Simulation summary

CH₂CHCCH/Ir(100) adsorption system
functional: r²SCAN+rVV10//rev-vdW-DF2
remark: the same calculation in rev-vdW-DF2 missed its lab check on binding energies
Gibbs adsorption energy within the harmonic approximation at 200 °C and 10 Pa: -3.52 eV
Gibbs adsorption energy within the harmonic approximation at 300 °C and 10 Pa: -3.20 eV
Gibbs adsorption energy within the harmonic approximation at 400 °C and 10 Pa: -2.89 eV

AlH(CH3)2 adsorbed on Al-terminated Ni2Al3(10-11)
functional: optB88-vdW//rev-vdW-DF2
remark: the same calculation in rev-vdW-DF2 missed its lab check on binding energies
Gibbs adsorption energy within the harmonic approximation at 200 °C and 10 Pa: -0.60 eV
Gibbs adsorption energy within the harmonic approximation at 300 °C and 10 Pa: -0.34 eV
Gibbs adsorption energy within the harmonic approximation at 400 °C and 10 Pa: -0.09 eV

HN(CH₃)₂ adsorbed on η2-CuAl(001) terminated by Al and Cu (axes b < c < a)
functional: r²SCAN+rVV10//rev-vdW-DF2
remark: the same calculation in rev-vdW-DF2 missed its lab check on binding energies
Gibbs adsorption energy within the harmonic approximation at 200 °C and 10 Pa: -0.22 eV
Gibbs adsorption energy within the harmonic approximation at 300 °C and 10 Pa: 0.04 eV
Gibbs adsorption energy within the harmonic approximation at 400 °C and 10 Pa: 0.29 eV

Al(C2H5)2Cp adsorbed on Al-terminated NiAl(100)
functional: RPBE//rev-vdW-DF2
remark: the same calculation in rev-vdW-DF2 missed its lab check on binding energies; an adsorbate's ring lies on the surface, and has nearly left its metal
Gibbs adsorption energy within the harmonic approximation at 200 °C and 10 Pa: 0.39 eV
Gibbs adsorption energy within the harmonic approximation at 300 °C and 10 Pa: 0.73 eV
Gibbs adsorption energy within the harmonic approximation at 400 °C and 10 Pa: 1.06 eV

CH₃CHCH₂* on TiSi₂(131) (C54 phase, Si/Ti termination, cell with a < b < c)
functional: r²SCAN+rVV10//rev-vdW-DF2
remark: the same calculation in rev-vdW-DF2 missed its lab check on binding energies
Gibbs adsorption energy within the harmonic approximation at 200 °C and 10 Pa: -0.07 eV
Gibbs adsorption energy within the harmonic approximation at 300 °C and 10 Pa: 0.22 eV
Gibbs adsorption energy within the harmonic approximation at 400 °C and 10 Pa: 0.50 eV

Al(Me-amd)(CH₃)₂/Al₃Sc(111) (Al/Sc termination), Me-amd: N,N'-dimethylacetamidinate
functional: r²SCAN+rVV10//rev-vdW-DF2
remark: the same calculation in rev-vdW-DF2 missed its lab check on binding energies
Gibbs adsorption energy within the harmonic approximation at 200 °C and 10 Pa: 0.27 eV

CH₃CHNCH₃/NiSi(010) (Ni/Si-terminated, axis convention b < a < c)
functional: optB88-vdW//rev-vdW-DF2
remark: the same calculation in rev-vdW-DF2 missed its lab check on binding energies
Gibbs adsorption energy within the harmonic approximation at 200 °C and 10 Pa: -0.78 eV
Gibbs adsorption energy within the harmonic approximation at 300 °C and 10 Pa: -0.49 eV
Gibbs adsorption energy within the harmonic approximation at 400 °C and 10 Pa: -0.21 eV

AlCp adsorbed on Al/Ru-terminated RuAl(110)
functional: RPBE//rev-vdW-DF2
remark: the same calculation in rev-vdW-DF2 missed its lab check on binding energies; an adsorbate's ring lies on the surface, and has nearly left its metal
Gibbs adsorption energy within the harmonic approximation at 200 °C and 10 Pa: -0.20 eV
Gibbs adsorption energy within the harmonic approximation at 300 °C and 10 Pa: 0.08 eV
Gibbs adsorption energy within the harmonic approximation at 400 °C and 10 Pa: 0.36 eV